First-principles data

According to HSE06, a substitutional Ag impurity (Ag_C) in diamond (carbon) (uncharged, 3 unpaired e⁻) (remark: from a small supercell, whose images affect the defect strongly) has an Ag–C interatomic distance (4 closest C neighbours) of 1.88 Å and a spring constant along the Ag–C axis for each of the 4 nearest C atoms of 24.8 eV/Å².